Simulation summary

When a C atom (bonded to F and 2 C, and to Hf of the surface) of intact adsorbed hexafluorobutadiene on hydroxyl-covered monoclinic HfO2(-111) with OH densities of 2.3 nm⁻² (terminal) and 2.3 nm⁻² (bridging) (coverage 0.76 per nm²) is calculated with r²SCAN+rVV10 (remark: a bond of the surface opens), the bond distance R(C–F) is 1.42 angstrom, the lower end of the C–C bond-length range is 1.47 angstrom, the longest C–C bond is 1.55 angstrom, the C–Hf bond length to the surface is 2.37 angstrom and the height z (z = 0 at the top heavy atom of the adsorbate-free surface) is 0.8 angstrom.